DFT results

Formula & Symmetry & Case & Method & Surface energy [J/m²] \\
\hline
rhombohedral Co3Cu2Al2(11-20) & R3m & 5.2 Å slab & PBEsol & 1.78 \\